Calculated properties

According to HISS, Ag₁₃In₃ (Amm2, No. 38) (+2% uniaxial deformation along [100]) has a calculated VBM–CBM gap of 0.0 eV.

At the rVV10 level, C₈H₇SbO₂ (P2₁, No. 4) (remark: doubtful) shows a mh* (harmonic average over directions) of 4.974 m_e.

According to AM05, KBaTeF (P4/nmm) (remark: doubtful: it includes the strain energy of another functional's geometry) has a formation energy per atom of -2.1 eV/atom.

At the rev-vdW-DF2 level, ordered CrTeBr₀.₅I₀.₅ (Pmm2, No. 25) (ferromagnetic (010) planes stacked antiferromagnetically) shows a crystal density of 5.601 g/cm3 and a mean NN distance of 2.647 angstrom.

At the PET-OMat-S (machine-learned potential) level, Sc₄PtCo₂Ga (R3̄m, No. 166) shows a bulk modulus B0 of 105 GPa.

According to GGA-PBEsol, Zr4CrN5 (R-3m) has a total magnetic moment per atom of 0.2 Bohr magnetons per atom.

According to GGA-PBEsol, Zn5MnPt6 (Immm) (remark: not the ground state) has an average volume per atom of 14 Å^3/atom.

At the r2SCAN+SOC level, Sr2Pd3ZnGe4 (P-4m2) (+0.5% uniaxial strain along [001]) shows a calculated VBM–CBM gap of 0.0 eV.